DFT results

HSE06 on r2SCAN geometries gives an O atom (of a hydroxyl; neighbours In at 2.02 Å (which has 4 O), In at 2.12 Å (5 O); H at 0.996 Å; 1.0 Å from the defect) at interstitial H (charge +1; as a hydroxyl; nearest metals Zn at 2.4 Å, In at 2.5 Å, In at 2.7 Å, In at 2.7 Å and Zn at 3.6 Å) in amorphous InGaZnO4 of low density (5.24 g/cm³) (remark: such values missed their lab check; a learned potential made the glass) a quadrupole coupling C_Q of ¹⁷O of 7.18 MHz and a field-gradient asymmetry η of 0.28.